r2SCAN+U (U by linear response) gives molybdenum(V) oxide (Pmmn, no. 59) (element: Mo) a r²SCAN+U bandgap E_g (U from r²SCAN linear response, no V) of 1.89 eV.